Computed values

PET-OMAD-S+D3(BJ) (machine-learned potential) gives a neutral arsenic vacancy defect (VAs) (site 1 of 4) in Al₃As₂Sb (P1) (24-atom supercell, elemental reference states) a defect formation enthalpy ΔHf of 3.57 eV.